First-principles data

compound; functional; minimum adsorbate–surface C–Ru distance [Å]; maximum C–C bond distance in the adsorbate [Å]
CCCHCHCHCC adsorbed on Ru(10-15); rev-vdW-DF2; 2.03; 1.43